Simulation summary

At the r2SCAN level, Sc4CuAuZnAl [R-3m] (periodic 2/2 multilayer) shows a heat of formation of -0.5 eV atom⁻¹.

At the r2SCAN level, Ni8N [Fm-3m] (remark: doubtful: it includes the strain energy of another functional's geometry) shows a heat of formation of 0.1 eV atom⁻¹.